Simulation summary

potassium protactinium bromide (K₂PaBr₆) [P2₁/c] | r²SCAN+rVV10 | electron density of states mass 11 m_e | effective density of conduction states at 300 K 9.6e+20 per cm³ | distance to the next conduction band of its spin 0.00 eV | distance to the conduction bottom of the other spin 0.44 eV | hole density of states mass 22 m_e | effective density of valence states at 300 K 2.6e+21 per cm³
actinium copper chloride (AcCuCl₄) [I4₁/a] | r²SCAN+rVV10 | electron density of states mass 3.2 m_e | effective density of conduction states at 300 K 1.5e+20 per cm³ | distance to the next conduction band 0.22 eV | hole mass 9.7 m_e | hole density of states mass 9.1 m_e | effective density of valence states at 300 K 6.9e+20 per cm³
sodium lead scandium oxide (NaPb₂ScO₆) [R3] | r2SCAN meta-GGA | electron density of states mass 0.43 m_e | effective density of conduction states at 300 K 7e+18 per cm³ | distance to the next conduction band 3.00 eV | hole mass 6.0 m_e | hole density of states mass 16 m_e | effective density of valence states at 300 K 1.7e+21 per cm³
SrCu₂GeS₄ [I4̄2m] | r2SCAN meta-GGA | electron density of states mass 0.51 m_e | effective density of conduction states at 300 K 9.2e+18 per cm³ | distance to the next conduction band 1.61 eV | hole mass 0.89 m_e | hole density of states mass 1.0 m_e | effective density of valence states at 300 K 2.6e+19 per cm³
lithium cerium cobalt hydride (Li₂CeCoH₈) [P3̄m1] | r2SCAN meta-GGA | electron density of states mass 1.1 m_e | effective density of conduction states at 300 K 3.1e+19 per cm³ | distance to the next conduction band of its spin 0.30 eV | distance to the conduction bottom of the other spin 0.05 eV | hole mass 31 m_e | hole density of states mass 22 m_e
FrNiCl3 [P63/mmc] | r²SCAN+U+rVV10 | electron density of states mass 12 m_e | effective density of conduction states at 300 K 1.1e+21 per cm³ | distance to the next conduction band of its spin 0.00 eV | hole mass 4.0 m_e | hole density of states mass 7.7 m_e | effective density of valence states at 300 K 5.4e+20 per cm³
Sr2Sn(OH)8 [P21/c] | r²SCAN+rVV10 | electron density of states mass 0.44 m_e | effective density of conduction states at 300 K 7.4e+18 per cm³ | distance to the next conduction band 1.33 eV | hole mass 8.7 m_e | hole density of states mass 13 m_e | effective density of valence states at 300 K 1.1e+21 per cm³
Cs2Sn2ICl5 [Amm2] | r²SCAN+rVV10 | electron density of states mass 0.62 m_e | effective density of conduction states at 300 K 1.2e+19 per cm³ | distance to the next conduction band 0.12 eV | hole mass 0.18 m_e | hole density of states mass 0.19 m_e | effective density of valence states at 300 K 2.1e+18 per cm³
RbInBr2 [Pmmn] | r²SCAN+rVV10 | electron density of states mass 1.4 m_e | effective density of conduction states at 300 K 4.1e+19 per cm³ | distance to the next conduction band 0.00 eV | hole mass 0.91 m_e | hole density of states mass 4.1 m_e | effective density of valence states at 300 K 2.1e+20 per cm³
MnIn3Cl5 [I4/mcm] | r²SCAN+U+rVV10 | electron density of states mass 1.1 m_e | effective density of conduction states at 300 K 2.8e+19 per cm³ | distance to the next conduction band of its spin 0.58 eV | hole mass 0.66 m_e | hole density of states mass 1.7 m_e | effective density of valence states at 300 K 5.3e+19 per cm³
C₉H₇CrO₃ [P1̄] | r²SCAN+rVV10 | electron density of states mass 12 m_e | effective density of conduction states at 300 K 1e+21 per cm³ | distance to the next conduction band 1.28 eV | hole density of states mass 21 m_e | effective density of valence states at 300 K 2.4e+21 per cm³ | distance to the next valence band 0.00 eV
Na2LaSbS4 [Imma] | r2SCAN meta-GGA | electron density of states mass 0.83 m_e | effective density of conduction states at 300 K 1.9e+19 per cm³ | distance to the next conduction band 0.65 eV | hole mass 0.93 m_e | hole density of states mass 1.6 m_e | effective density of valence states at 300 K 4.9e+19 per cm³
cesium rubidium thallium fluoride (Cs₃RbTl₂F₆) [C2/m] | r2SCAN meta-GGA | electron density of states mass 0.64 m_e | effective density of conduction states at 300 K 1.3e+19 per cm³ | distance to the next conduction band 0.20 eV | hole mass 5.6 m_e | hole density of states mass 9.6 m_e | effective density of valence states at 300 K 7.5e+20 per cm³
cobalt zirconium chloride (CoZr₆Cl₁₅) [Im3̄m] | r2SCAN meta-GGA | electron density of states mass 3.6 m_e | effective density of conduction states at 300 K 1.7e+20 per cm³ | distance to the next conduction band 0.00 eV | hole mass 1.1 m_e | hole density of states mass 2.3 m_e | effective density of valence states at 300 K 8.8e+19 per cm³
CrH₁₆C₈O₂Br₂ [P1̄] | r²SCAN+rVV10 | electron density of states mass 8.9 m_e | effective density of conduction states at 300 K 6.7e+20 per cm³ | distance to the next conduction band of its spin 1.60 eV | hole mass 8.2 m_e | hole density of states mass 11 m_e | effective density of valence states at 300 K 9e+20 per cm³
neodymium tungsten oxide (Nd₆WO₁₂) [R3̄] | r2SCAN meta-GGA | electron density of states mass 14 m_e | effective density of conduction states at 300 K 1.3e+21 per cm³ | distance to the next conduction band 0.05 eV | hole mass 3.6 m_e | hole density of states mass 11 m_e | effective density of valence states at 300 K 9.1e+20 per cm³
Sm2Ti2O7 [Fd-3m] | r2SCAN meta-GGA | electron density of states mass 1.7 m_e | effective density of conduction states at 300 K 5.7e+19 per cm³ | distance to the next conduction band 0.00 eV | hole mass 1.4 m_e | hole density of states mass 5.8 m_e | effective density of valence states at 300 K 3.5e+20 per cm³
Cs2Y2PaS6 [C2/m] | r²SCAN+rVV10 | electron density of states mass 1.5 m_e | effective density of conduction states at 300 K 4.8e+19 per cm³ | distance to the next conduction band of its spin 0.08 eV | distance to the conduction bottom of the other spin 0.09 eV | hole density of states mass 11 m_e | effective density of valence states at 300 K 9.3e+20 per cm³
barium tin sulfide (BaSnS₂) [Pnma] | r²SCAN+rVV10 | electron density of states mass 1.5 m_e | effective density of conduction states at 300 K 4.6e+19 per cm³ | distance to the next conduction band 0.00 eV | hole mass 0.86 m_e | hole density of states mass 0.97 m_e | effective density of valence states at 300 K 2.4e+19 per cm³
Cr2RuSe4 [P-1] | r2SCAN meta-GGA | electron density of states mass 7.7 m_e | effective density of conduction states at 300 K 5.4e+20 per cm³ | distance to the next conduction band of its spin 0.01 eV | hole mass 1.2 m_e | hole density of states mass 2.0 m_e | effective density of valence states at 300 K 6.9e+19 per cm³
calcium aluminum arsenide (Ca₃Al₂As₄) [C2/c] | r2SCAN meta-GGA | electron density of states mass 1.5 m_e | effective density of conduction states at 300 K 4.6e+19 per cm³ | distance to the next conduction band 0.06 eV | hole mass 0.35 m_e | hole density of states mass 0.41 m_e | effective density of valence states at 300 K 6.7e+18 per cm³
w-boron nitride | r2SCAN meta-GGA | electron density of states mass 0.67 m_e | effective density of conduction states at 300 K 1.4e+19 per cm³ | hole mass 0.92 m_e | hole density of states mass 1.5 m_e | effective density of valence states at 300 K 4.6e+19 per cm³ | distance to the next valence band 0.00 eV
nickel cobalt oxide (NiCo₃O₈) [C2/m] | r²SCAN+U | electron density of states mass 1.6 m_e | effective density of conduction states at 300 K 5.1e+19 per cm³ | distance to the next conduction band of its spin 0.07 eV | hole mass 6.3 m_e | hole density of states mass 17 m_e | effective density of valence states at 300 K 1.7e+21 per cm³
Nb₃SCl₇ [P3m1] | r²SCAN+rVV10 | electron density of states mass 5.8 m_e | effective density of conduction states at 300 K 3.5e+20 per cm³ | distance to the next conduction band 0.68 eV | hole mass 8.0 m_e | hole density of states mass 11 m_e | effective density of valence states at 300 K 8.7e+20 per cm³